Task: estimate the PBEsol result for a (101)-oriented Fe2SrAs2 surface (I4/mmm) (film 7.4 angstroms in thickness) (remark: doubtful).
Answer: average nearest-neighbour interatomic distance 2.426 Å, distance between the top and bottom atomic planes of the slab 5.633 Å and minimum interatomic distance 2.224 Å

Task: estimate the PBE result for Fe substituting for Ru (site 1 of 3) in Ru3IrO8 (Pmmm) (1 in 6).
Answer: lattice constant a 3.114 Å, lattice constant b 6.380 Å, cell length c 6.362 Å, avg. dopant–NN distance (6 neighbors) 1.938 Å and volumetric strain based on volume per atom -1.789 %

Q: What does r2SCAN+D3(BJ)-ATM give for a sheet of WSTe (R3m) (2 layers) (remark: doubtful)?
A: The IP is 5.83 eV.

Q: What does MEAM (force field) give for a (001)-oriented rock-salt TiN surface (film 14.6 angstroms in thickness)?
A: The surface energy per unit area is 1.30 J/m².

Q: What does PBE give for hexagonal WC?
A: The lattice constant a is 2.922 Å, the cell length c is 2.848 Å, the theoretical density is 15.44 g/cm³, the average nearest-neighbour interatomic distance is 2.208 Å and the minimum interatomic distance is 2.208 Å.
Experimentally, it has a = 2.897 Å (hexagonal) and a density of 15.7 g/cm³ (pore-free).

Q: What does PBEsol give for neutral antisite phosphorus on the indium sublattice (P_In) (site 2 of 3) in In7PAs6 (R3) (28-atom host supercell, chemical potentials taken from the elemental phases)?
A: The formation energy E_f is 2.07 eV.

Task: estimate the SCAN result for a neutral In vacancy in In2AlP2Sb (P-3m1) (24-atom cell).
Answer: density of states within about 0.4 eV of the Fermi energy 0.344 states/eV per atom

Task: estimate the PBE result for the (110) surface of Li2CaSi (P4/mmm) (10.0 Å film).
Answer: workfunction 3.20 eV

Task: estimate the PBE result for the (0001) surface of Re (P63/mmc) (11.2 Å film).
Answer: density of states within about 0.2 eV of the Fermi energy 0.601 states/eV per atom

Task: estimate the r2SCAN result for a (010)-oriented NiPtCo2Fe2 surface (Amm2) (film 7.3 angstroms in thickness) (remark: doubtful: it includes the strain energy of another functional's geometry).
Answer: surface energy per unit area 2.37 J/m²

Task: estimate the rev-vdW-DF2 result for a sheet of GeSb2Se4 (R3m) (2 layers).
Answer: average nearest-neighbour interatomic distance 2.780 Å and thickness between the outermost atoms 23.65 Å

Task: estimate the PBE result for a neutral oxygen interstitial defect (O_i) in ordered W0.5Mo0.5N (P63/mmc) (32-atom host supercell, chemical potentials taken from the elemental phases).
Answer: formation energy E_f 2.71 eV

Q: What does PBEsol give for a (010)-oriented FeB-type TiSi surface (Pnma) (film 5.4 angstroms in thickness)?
A: The workfunction is 4.16 eV.

Q: What does LDA give for a (100)-oriented film of BiIn (with a thickness of about 12 Å) (remark: doubtful)?
A: The density of states within about 0.2 eV of the Fermi energy is 0.449 states/eV per atom.

Q: What does WC give for ZrSnGe2O8 (C222)?
A: The orientationally averaged effective hole mass (harmonic average) is 3.364 m₀.

Task: estimate the PBE result for a (11-20)-oriented ordered Ga0.6Al0.4Sb surface (R3m) (film 4.4 angstroms in thickness).
Answer: IP 4.94 eV